Calculated properties

Calculations on B3AlN2As2 (space group Pm, #6) with DFT-PBEsol yield a volume of 11 Å³/atom.
Calculations on InGa3N3Sb (space group Cm, #8) (-1.2% biaxial strain in the (001) plane) with AM05 yield a volume of 19 Å³/atom.